Calculated properties

formula	symmetry	functional	density of states within about 0.4 eV of the Fermi level [states/eV per atom]
Ga5As3Te3	Pmm2	r²SCAN	0.040